Simulation summary

We ran r2SCAN meta-GGA on TiNb (Pm-3m) and found that its ΔE_f is 0.09 eV/atom.
When Ba2ZnBi2 (Ibam) (temperature: 300) is calculated with Boltzmann equation in PET-MAD, on a structure that the potential relaxed and DFT didn't, the relative weight of the Wigner coherence term in κ_lat at room temperature (BTE with an ML interatomic potential) is 8 %, the proportion of heat-carrying phonon scattering due to 4-phonon interactions at room temperature (Peierls-Boltzmann equation, machine-learning force field) is 8 % and the mean free path above which phonons carry half of the heat at room temperature (Boltzmann transport, machine-learned potential) is 15.4 nm.
When fcc La (no spin) is calculated with r2SCAN meta-GGA, the mass density is 6.25 g/cm3, the atomization energy per atom is 3.92 eV/atom and the Fermi-level density of states is 1.967 per eV per atom. In experiments on La (fcc, Fm-3m), the density is 6.166 g/cm³. In experiments on La (hexagonal, P63/mmc), the cohesive energy is 4.47 eV per atom.
When HfO2 containing an isolated titanium atom at chemical potential Δμ(O) = −3 eV is calculated with VASP (HSE06 single points, Freysoldt), the vertical excitation energy of the first trapped electron to the conduction band edge is 2.69 eV and the binding energy E_b is 0.000 eV.
We ran our DFT code (PBEsol) on Si: silicon with 2 Cu and 1 H added, and 1 Si removed, in charge state +1, structure 4e7517 and found that its relative energy (starting structure = 0) is 0.29 eV.
We ran VASP (PBEsol with hybrid band edges) on Si, doped with 10^17.5 cm⁻³ Ga and 10^20 cm⁻³ Sn, grown at 1200 °C with 10^−3 bar of hydrogen and found that its base-10 logarithm of the hole concentration per cm³ is 17.44.
When AlN: AlN with 2 Ge added, and 2 Al and 1 N removed, in charge state +1, structure 8d2099 is calculated with our DFT code (PBEsol), the relative energy (starting structure = 0) is -1.16 eV.
We ran r2SCAN meta-GGA on PrFeSi3 (I4mm) (remark: 4f moments left out) and found that its largest local moment is 0.21 Bohr magnetons, its saturation magnetization is 0.02 T and its unsigned degree of spin polarisation at E_F is 8 %.
When the (111) face of diamond strained by −2% with two-thirds of its sites occupied by hydrogen and one-third by bromine is calculated with VASP (PBE), the grafting reaction energy is 0.320 eV per site and the ionisation potential I_p is 5.03 eV.
We ran r2SCAN meta-GGA on defective 2D WSe2 (monolayer, oxygen atoms added: 2, selenium atoms removed: 1, structure ID 72385b) and found that its relative energy (starting structure = 0) is -0.23 eV.
When double perovskite Sr2YTaO6 is calculated with r2SCAN meta-GGA, the self-trapping energy of the electron polaron is 0.22 eV, the separation between the self-trapped electron level and the bottom of the conduction band is 1.04 eV and the depth of the small electron polaron state localised on tantalum is 1.04 eV.
We ran HSE06 hybrid DFT on K3Ag3Bi2 (R-3m) and found that its computed smallest direct band-gap energy E_g,dir is 1.49 eV.
When CrO3 (Ama2) is calculated with r2SCAN meta-GGA, the magnetic moment is 0.00 μ_B/atom.
We ran r2SCAN+rVV10 on LuOs2As2 (I4/mmm) and found that its computed bandgap energy is 0.00 eV.
When the (10-10) surface of Ba3YTe2Se3 (P63/mcm) is calculated with r2SCAN+rVV10, the WF is 2.27 eV.
We ran VASP (RPBE) on the Pt/Rh/Ir(111) surface strained by +1.5% and found that its d-band centre position E_d is -2.21 eV, its min. ΔE_ex with the 2nd layer is 0.41 eV, its ΔE(OH) − ΔE_scaling(OH) is 0.14 eV and its oxygen reduction overvoltage is 0.524 V.
We ran VASP (PBE, full mesh) on Te–Ga in Si (thickness 4 µm, doping 1E15 cm-3) and found that its energy of the first level measured from the valence-band edge is 0.878 eV, its energy distance from the last level up to the conduction band is 0.276 eV and its dark current density (log10) is -20.2 A/cm².
When ilmenite-type NaBiO3 (0001) (against: water) is calculated with r2SCAN meta-GGA, the ionisation potential (IP) with the slab's exchange-correlation functional is 6.09 eV and the E_vac − E_CBM with the slab's XC functional is 4.37 eV.
When RbLi2Sb (Fm-3m) is calculated with r2SCAN+rVV10, the magnetic moment is 0.00 μ_B/atom.
When CuAl4Sb3Te2 (C2) is calculated with DFT (PBE), the mass density is 4.47 g/cm3, the energy above the convex hull of competing phases is 48 meV/atom and the atomization energy per atom is 3.23 eV/atom.
We ran r2SCAN+rVV10 on Y2S3 (Pnma) and found that its magnetic moment is 0.00 μ_B/atom.
When ZIF (M = Mg, 2-position = Cl, 4,5-positions = F) is calculated with our DFT code (rVV10), the static dielectric constant ε_s is 2.07, the mass density is 1.17 g/cm3 and the diameter of the largest sphere that fits in the pores is 10.3 Å.
We ran r2SCAN meta-GGA on NiRhGe (P-62m) and found that its ΔE_f is -0.39 eV/atom.
We ran VASP (PBE-D3) on STF-framework SiO2 at a temperature of 355 K and a pressure of 6 bar (Cl2 alone) and found that its isosteric heat of adsorption is 34.6 kJ mol⁻¹, its activation barrier for diffusion in the crystal is 2.29 RT and its log10 of the Henry adsorption constant in mmol/(g bar) is 1.48.
When PbSnF6 (R-3) is calculated with r2SCAN+rVV10, the ΔE_f is -2.73 eV/atom.
When the (110) surface of Sr2Pd6Sb (C2/m) is calculated with r2SCAN meta-GGA, the WF is 2.93 eV.
We ran DFT (PBE) on the dimerized surface with F–Si(NH)–S–Si(O)–CN bonding and found that its sum of the strain and steric energies is 2.41 eV per dimer and its ionization energy (IE) is 7.15 eV.
When Cd-doped GaSe (10^18 cm⁻³) grown at 800 °C with an anion share of 0.77 is calculated with VASP (PBEsol with hybrid band edges), the base-10 logarithm of the hole concentration per cm³ is 16.22 and the supersaturation expressed as a chemical potential difference is 0.0210 eV.
When SiC: 4H-SiC with 4 C added and 1 Si removed, in charge state −2, structure ee6731 is calculated with r2SCAN meta-GGA, the relative energy (starting structure = 0) is 0.15 eV.
When CuGaI2 (P3m1) is calculated with HSE06+D3, the magnetic moment is 0.00 μ_B/atom.
When H at an interstitial site in Rh3Be2Ge (P-3m1) is calculated with r2SCAN meta-GGA, the binding energy of an extra hydrogen atom to the host lattice is -0.78 eV, the effective volume of one added hydrogen atom is 2.8 Å³ and the difference in total cell magnetic moment (with minus without one interstitial H atom) is 0.00 Bohr magnetons.
When YZr4Si3 (Cmcm) is calculated with r2SCAN meta-GGA, the energy above the convex hull of competing phases is 44 meV/atom and the Fermi-level density of states is 0.42 per eV per atom.